DFT results

molybdenum mononitride (P3m1, trigonal), Bi_Mo, 1 in every 18 substituted | DFT (LDA) (remark: doubtful: it includes the strain energy of another functional's geometry) | substitution energy E_sub: 5.67 eV
ZrMoGe (Pnma), (001) surface, 16.6 Å film | HSE12s | mean density of states in a window of roughly ±0.2 eV centred on EF: 0.484 states/eV per atom
Cs₄KRb₃Hg₄Te₄ (P222, orthorhombic) | MACE-MPA-0 (machine-learned potential) | V/N: 42.8 Å^3/atom
Zr₃Nb₂N₅(110) slab (C2/m, monoclinic), 12.0-Å-thick slab | r²SCAN+SOC | mean density of states in a window of roughly ±0.2 eV centred on EF: 0.325 states/eV per atom
LaFeSi₂(001) slab (Cmcm, orthorhombic), 8.0-Å-thick slab | PBEsol+DMFT | largest long-lived d-shell local moment in the paramagnetic state: 1.569 μ_B | largest instantaneous d-shell magnetic moment: 2.136 μ_B | quasiparticle mass enhancement 1/Z: 3.057
InGa₃P₂Sb₂ (C2, monoclinic) | MS2 | reciprocal of the direction-averaged inverse hole effective mass: 0.139 mₑ
ZnAl₅ (P2/m, monoclinic) | MACE-MPA-0 (machine-learned potential) | V/N: 16.3 Å^3/atom
In₃AlP₃Sb (Cm, monoclinic), neutral Hᵢ, supercell size: 32 atoms, reference: pure elements | vdW-DF3-opt2 (remark: doubtful: it includes the strain energy of another functional's geometry) | formation energy E_f: 1.23 eV
Ba₂Mg₆Ga₃ (P31m, trigonal), neutral Mg_Ba, supercell size: 33 atoms | DFT-PBEsol (remark: doubtful: the cell's symmetry or starting geometry may have kept it from a lower structure) | mean density of states in a window of roughly ±0.4 eV centred on EF: 0.627 states/eV per atom
Ba4In2O (I41/amd) | HISS | mean density of states in a window of roughly ±0.4 eV centred on EF: 0.151 states/eV per atom
arsenic (C2/m, monoclinic) | DFT-HSE06 | calculated bandgap energy: 0.00 eV [experimental value: As (grey amorphous): band gap = 1.2 eV (300 K)]
Ca₂Rh₂Zn (C2/c, monoclinic) | PBEsol+DMFT | largest long-lived d-shell local moment in the paramagnetic state: 0.080 μ_B | largest instantaneous d-shell magnetic moment: 0.978 μ_B | quasiparticle mass enhancement 1/Z: 1.108
CaSn₂Bi₂ (Cmcm, orthorhombic), neutral Biᵢ, supercell size: 30 atoms, reference: pure elements | MS-B86bl (remark: doubtful: it includes the strain energy of another functional's geometry) | formation energy E_f: 1.00 eV
cementite-type Cr₃C(010) slab, 16.5-Å-thick slab | DFT-HSE06 | mean density of states in a window of roughly ±0.2 eV centred on EF: 0.521 states/eV per atom
Cs₂NbOCl₅ (I4mm, tetragonal), Se_Cl (site 1 of 2), 1 in every 20 substituted | rMS-RPBEl | calculated maximum gap around the Fermi energy: 0.953 eV | calculated E_LUMO − E_HOMO: 0.953 eV
IrCo2Al4 (R-3m), (0001) surface, 6.5 Å film | vdW-DF | surface energy: 1.74 J/m^2